DFT results

Calculations on Rb2N2O3Se2S [Pm] with AM05 (remark: doubtful: the cell and its end members may not have kept one structure) yield a mixing energy relative to Rb₂N₂O₃S₃ and Rb₂N₂O₃Se₃ in the Pm structure of 37.90 meV/atom.
With AM05, we obtain for Rb₂N₂O₃SeS₂ [Pm, #6] (remark: doubtful: the cell and its end members may not have kept one structure) a mixing energy relative to Rb₂N₂O₃S₃ and Rb₂N₂O₃Se₃ in the Pm structure of 21.62 meV/atom.